First-principles data

Crystal; Space group; Case; Theory; Remark; Result; experimental value
SnSi4Ge5; I-4m2; Ga dopant on a Si site (site 1 of 2), 1-in-12 replacement; DFT-r2SCAN; -; "unit-cell parameter a 3.990 Å; lattice parameter c 28.60 Å; average of the 4 shortest interatomic distances from the doping site 2.441 Å; volume change per atom 0.458 %"; -
zinc-blende GaP; -; (1 1 0) facet, 11.7-Å-thick slab; DFT-PBE; -; E_surf 0.75 J m⁻²; surface energy = 1.5 J/m² (single crystal, (110) face, indentation bend fracture)
Ga4As3P; P-43m; -; MACE-MPA-0 (machine-learned potential); -; atomic volume 22.9 A^3/atom; -
Co2AlGa; P4/mmm; -; DFT-PBE; -; atomic volume 11.8 A^3/atom; -
HfZrCN; R3m; (11-20) facet, 6.5-Å-thick slab; DFT-PBEsol; -; E_surf 3.37 J m⁻²; -
δ′-Ti2N; I41/amd; O dopant on a N site, 1-in-10 replacement; DFT-PBEsol; -; substitutional energy -1.41 eV; -
Sn3PbS4; Pm-3m; -; MS2; doubtful: it includes the strain energy of another functional's geometry; ΔHf -0.42 eV atom⁻¹; -
K4I2BrCl; I4/mmm; -; DFT-PBEsol; -; computed energy band gap 3.55 eV; -